Computed values

- amorphous SiO₂ with 4.1 OH/nm², tricarbonyl(trimethylenemethane)ruthenium adsorbed on a full inhibitor layer of HCOOH (bound by HCOOH + OH* → CHO2* + H2O; 4.1 per nm²), in-plane cell area 1.45 nm², pressure of the gas 10 Pa: transition-state theory on optB88-vdW//r2SCAN+rVV10 (remark: not checked against measurements; one patch of a glass that a learned potential made; the slab has a lower form; with estimated vibrations) log₁₀ of the equilibrium fractional surface coverage of the undissociated molecule at 250 °C, reactions excluded -7.8